IrO2 in P4_2/mnm
functional: LAK
remark: not checked against measurements
total Fermi surface area, summed over both spins: 25.5 Å⁻²
Fermi velocity averaged over the Fermi surface: 3.69 ×10⁵ m/s
density of states at the Fermi level: 0.474 states/(eV atom)

Cu, fluorine at an interstitial site (F_i), at the lowest point of the migration energy curve
functional: RPBE
remark: the same calculation in PBEsol missed its lab check
diagonal component of the isotropic elastic dipole tensor, P_11 = P_22 = P_33 (positive for lattice expansion): 14.3 eV

monoclinic O2Zr in P2_1/c, substitutional ruthenium impurity at the zirconium site (RuZr), overall spin moment 0 μB when the defect charge is -2, 1 μB when it is -3
functional: HSE06
remark: one charge is never the lowest (negative U)
(2-/3-) thermodynamic transition level above the valence band edge: 4.93 eV
(2-/3-) thermodynamic transition level below the conduction band edge: 0.36 eV

Be-doped wurtzite GaN with 12.5% cation substitution and compensating N vacancies on 4.17% of N sites, cell and ions relaxed to zero stress, single Ga42Be6N46 SQS cell
functional: PBEsol
remark: the same calculation in r2SCAN+rVV10 missed its lab check
ordinary component of the high-frequency dielectric tensor, E ⊥ c: 5.79
electronic contribution-only relative permittivity ε_∞,33, 3 ∥ c: 5.94